| Formula | Space group | Method | Result |
|---|---|---|---|
| Ca3AsClBr2 | P4/mmm | r2SCAN meta-GGA | computed band-gap energy 2.02 eV |
| lutetium orthoarsenate (LuAsO4) | P4/nbm | DFT (PBEsol) | formation energy per atom -2.37 eV/atom |